Computed values

formula & space group & method & absorption threshold for vertical transitions at α = 1 μm⁻¹ [eV] & calculated offset of the absorption onset above the band gap [eV] & absorption threshold for vertical transitions at α = 10 μm⁻¹ [eV] & direct optical absorption coefficient α at λ = 589 nm [per μm] & ideal PCE at 0.5 μm absorber thickness (direct transitions only) [%] \\
\hline
KLa5S8 & I-4 & r2SCAN shifted to the HSE06 gap & 3.18 & 0.28 & 3.47 & 0.00 & 3.5 \\
BaPbBr2F2 & P4mm, No. 99 & r2SCAN shifted to the HSE06 gap + spin-orbit coupling & 3.90 & 0.10 & 4.23 & 0.00 & 0.1 \\
Rb3HTe2O8 & C2/m & r2SCAN shifted to the HSE06 gap & 4.83 & 0.27 & 5.33 & 0.00 & 0.0 \\
Cs2NaMnO4 & P2_1/m, No. 11 & r2SCAN+U shifted to the HSE06 gap & 3.65 & 0.06 & 3.74 & 0.00 & 0.8 \\